r2SCAN+rVV10 gives C9H14AgN3O5 [P-1] a N 2p orbital occupancy per atom of 3.3, a VBM-referenced center of mass of the occupied N 2p partial DOS of -6.47 eV, a H 1s orbital occupancy per atom of 0.6 and a VBM-referenced center of mass of the occupied H 1s partial DOS of -6.57 eV.

DFT-r2SCAN predicts that CsPb2F5 [I4/mmm] has an electronic band gap at the r2SCAN level without SOC of 4.12 eV.

r2SCAN+U+rVV10 gives TlFeCl4 [P21/m] a magnitude of the Fe spin magnetic moment with spin-orbit coupling of 3.89 Bohr magnetons.

DFT-HSE06 gives monoclinic PtGeO<sub>4</sub> [P2/m, no. 10] a calculated smallest direct gap of 1.41 eV, a calculated electronic band gap E<sub>g</sub> with SOC included of 1.67 eV and a calculated smallest direct gap including spin–orbit coupling (SOC) of 1.67 eV.

DFT-r2SCAN gives Ba2Pd4Ge3Sb [P-4m2] a Fermi-level DOS including spin-orbit effects of 0.52 per eV per atom.

DFT-r2SCAN gives monoclinic Cu<sub>11</sub>NiCa [C2/m, no. 12] a CIELAB lightness of 83, a redness (a*) of 1, a CIELAB yellow-blue coordinate b* of 5 and a C* value in CIELAB color space of 5.

r2SCAN+rVV10 gives InRbCl2F2 [P4/mmm] an ab-plane hole mass of 2.6 m0 and a m<sub>h</sub>* along c of 0.71 m0.

DFT-r2SCAN gives tetragonal ZnNiC<sub>4</sub>N<sub>4</sub> [P4<sub>2</sub>/mcm, no. 132] an ab-plane hole mass of 34 m0.

DFT-r2SCAN predicts that monoclinic Au<sub>5</sub>Zr [C2/m, no. 12] has an imaginary part of the dielectric constant due to interband transitions at 0.5 eV of 40, an imaginary part of the dielectric constant due to interband transitions at 0.75 eV of 35, an imaginary part of the dielectric constant due to interband transitions at 1 eV of 29, an imaginary part of the dielectric constant due to interband transitions at 1.25 eV of 24, an imaginary part of the dielectric constant due to interband transitions at 1.5 eV of 17 and an imaginary part of the dielectric constant due to interband transitions at 2 eV of 13.

DFT-r2SCAN predicts that orthorhombic Ni<sub>2</sub>BaAs<sub>4</sub> [Fddd, no. 70] has an interband ε<sub>2</sub> averaged over 800–2500 nm of 27.

DFT-HSE06 predicts that triclinic Ag<sub>2</sub>CeBaBr<sub>8</sub> [P-1, no. 2] has a calculated smallest direct gap of 1.41 eV and a calculated electronic band gap E<sub>g</sub> with SOC included of 1.34 eV.

DFT-r2SCAN predicts that orthorhombic Sc<sub>4</sub>CaS<sub>6</sub> [Cmcm, no. 63] has a hyperbolic spectral bandwidth Δ(ħω) of 0.74 eV and an interband ε<sub>2</sub> averaged over 800–2500 nm of 7.5.